Simulation summary

formula & theory & remark & shortest distance to an Ir atom at the bottom of the step [Å] & AIM atomic charge at the step's foot [e] & Hirshfeld spin moment, absolute value, at the step's foot [Bohr magnetons] \\
\hline
a single Ir adatom at a B step (with a triangular microfacet), with Ni in every second site of its edge, of Ir(111) & DFT (PBEsol) & the adatom is metastable, as it's lower once it enters or rearranges the surface; the added element's arrangement is assumed & 2.50 & -0.10 & 0.00 \\